When ZnCdTe2 (Pmn21) is calculated with r²SCAN, the largest normal-mode wavenumber at the simulation cell's Brillouin-zone center is 175.8 cm-1 and the excess enthalpy over a mechanical mixture of P42/mnm ZnTe and P42/mnm CdTe is 13.16 meV atom⁻¹.
When ZnP2 (Pna21) is calculated with r²SCAN, the largest normal-mode wavenumber at the simulation cell's Brillouin-zone center is 474.2 cm-1.
When CsLi2LaI6 (R3) is calculated with PET-OMAD-S (machine-learned potential), the largest normal-mode wavenumber at the simulation cell's Brillouin-zone center is 216.5 cm-1.
We ran SevenNet-l3i5 (machine-learned potential) on PbAl2SnO6 (Amm2) and found that its largest normal-mode wavenumber at the simulation cell's Brillouin-zone center is 770.7 cm-1.
We ran r²SCAN on Zn3CdS4 (P-43m) and found that its largest normal-mode wavenumber at the simulation cell's Brillouin-zone center is 323.6 cm-1 and its excess enthalpy over a mechanical mixture of F-43m ZnS and F-43m CdS is 17.21 meV atom⁻¹.
When In2Al2Te3S3 (Cm) is calculated with rVV10, the largest normal-mode wavenumber at the simulation cell's Brillouin-zone center is 403.9 cm-1.
When Sr2Mg3Ga (R-3m) is calculated with PET-OMat-S (machine-learned potential), the largest normal-mode wavenumber at the simulation cell's Brillouin-zone center is 280.4 cm-1.
When Ag2Cu3 (C2/m) is calculated with PET-OMat-S (machine-learned potential), the largest normal-mode wavenumber at the simulation cell's Brillouin-zone center is 233.7 cm-1.
We ran HSE on Ga2Al4InP7 (Cm) and found that its largest normal-mode wavenumber at the simulation cell's Brillouin-zone center is 462.7 cm-1 and its excess enthalpy over a mechanical mixture of Imm2 Ga2Al5P7 and Imm2 Ga2In5P7 is 4.411 meV atom⁻¹.
We ran SevenNet-0 (machine-learned potential) on RuRhSn4 (I422) and found that its largest normal-mode wavenumber at the simulation cell's Brillouin-zone center is 192.6 cm-1 and its excess enthalpy over a mechanical mixture of I4/mcm RuSn2 and I4/mcm RhSn2 is 3.462 meV atom⁻¹.
When AgMnInTe3 (P1) (biaxially strained by +1.5% in the (100) plane) is calculated with PET-OMat-S (machine-learned potential), the largest normal-mode wavenumber at the simulation cell's Brillouin-zone center is 184.7 cm-1, the elastic strain energy is 1.953 meV atom⁻¹ and the mean biaxial stress (tension positive) is 0.631 GPa.
When Cs2AgGaF6 (Fm-3m) is calculated with r²SCAN+D3(BJ)-ATM, the largest normal-mode wavenumber at the simulation cell's Brillouin-zone center is 519.0 cm-1.
When Mg2ZnCd3S2Se4 (P1) is calculated with HSE, the largest normal-mode wavenumber at the simulation cell's Brillouin-zone center is 343.1 cm-1 and the excess enthalpy over a mechanical mixture of Cmc21 MgCd2SSe2 and Cmc21 MgZn2SSe2 is 3.275 meV atom⁻¹.
When Mg3HgS2Se2 (Pmm2) is calculated with HSEsol+SOC, the largest normal-mode wavenumber at the simulation cell's Brillouin-zone center is 347.8 cm-1.
When ScGaBi2S6 (Pm) is calculated with HSE, the largest normal-mode wavenumber at the simulation cell's Brillouin-zone center is 360.9 cm-1 and the excess enthalpy over a mechanical mixture of P21/m ScBiS3 and P21/m GaBiS3 is 22.71 meV atom⁻¹.
We ran r²SCAN+D3(BJ) on Au3As (Pm-3m) and found that its largest normal-mode wavenumber at the simulation cell's Brillouin-zone center is 237.3 cm-1.
We ran rVV10 on NICl (P-1) and found that its largest normal-mode wavenumber at the simulation cell's Brillouin-zone center is 2292 cm-1.
When ThCr2Si2-type GdIr2Si2 (+2% equibiaxial strain in (001), other strain components zero) is calculated with PET-OMat-S (machine-learned potential), the largest normal-mode wavenumber at the simulation cell's Brillouin-zone center is 419.0 cm-1, the elastic strain energy is 16.74 meV atom⁻¹ and the mean biaxial stress (tension positive) is 7.503 GPa.
When Au2P2SeS3 (Cm) is calculated with r²SCAN+D3(BJ), the largest normal-mode wavenumber at the simulation cell's Brillouin-zone center is 578.9 cm-1.
When Cs2BaSrCl6 (P4/m) is calculated with ωB97X, the largest normal-mode wavenumber at the simulation cell's Brillouin-zone center is 235.1 cm-1.
We ran HSE on CsO4I (I41/amd) and found that its largest normal-mode wavenumber at the simulation cell's Brillouin-zone center is 893.0 cm-1.
We ran HSE on InPbSb (P3m1) and found that its largest normal-mode wavenumber at the simulation cell's Brillouin-zone center is 123.0 cm-1.
When GaOCl (Pmmn) is calculated with r²SCAN+D3(BJ), the largest normal-mode wavenumber at the simulation cell's Brillouin-zone center is 746.0 cm-1.
When Hf2WAu (Cmmm) is calculated with PET-MAD-S 1.6 (machine-learned potential), the largest normal-mode wavenumber at the simulation cell's Brillouin-zone center is 169.3 cm-1.
When Cu2CdSiTeS3 (Cm) is calculated with HSE, the largest normal-mode wavenumber at the simulation cell's Brillouin-zone center is 499.5 cm-1 and the excess enthalpy over a mechanical mixture of I-42m Cu2CdSiS4 and I-42m Cu2CdSiTe4 is 34.19 meV atom⁻¹.
When BiTeBr (P21/m) is calculated with HSE06+D3(BJ), the largest normal-mode wavenumber at the simulation cell's Brillouin-zone center is 164.7 cm-1.
When AlPS3 (C2/m) is calculated with rVV10, the largest normal-mode wavenumber at the simulation cell's Brillouin-zone center is 492.3 cm-1.
We ran GGA-PBEsol on Sn3As2Se3S3 (P1) and found that its largest normal-mode wavenumber at the simulation cell's Brillouin-zone center is 332.9 cm-1 and its excess enthalpy over a mechanical mixture of P-3 Sn3As2S6 and P-3 Sn3As2Se6 is -0.299 meV atom⁻¹.
When Y2TaVO8 (I-4m2) is calculated with r²SCAN, the largest normal-mode wavenumber at the simulation cell's Brillouin-zone center is 938.5 cm-1 and the excess enthalpy over a mechanical mixture of I41/amd YVO4 and I41/amd YTaO4 is 1.486 meV atom⁻¹.
When MgCd3SeTe2S (Pm) is calculated with HSE, the largest normal-mode wavenumber at the simulation cell's Brillouin-zone center is 329.5 cm-1 and the excess enthalpy over a mechanical mixture of Amm2 MgCd3SeTe3 and Amm2 MgCd3SeS3 is 28.68 meV atom⁻¹.
When Ag3SbS2TeSe (P1) is calculated with r²SCAN, the largest normal-mode wavenumber at the simulation cell's Brillouin-zone center is 327.6 cm-1 and the excess enthalpy over a mechanical mixture of C2 Ag3SbS2Se2 and C2 Ag3SbS2Te2 is 2.426 meV atom⁻¹.
When In2Ge2Ga2TeSe5 (Amm2) is calculated with PET-MAD-S 1.6 (machine-learned potential), the largest normal-mode wavenumber at the simulation cell's Brillouin-zone center is 172.3 cm-1.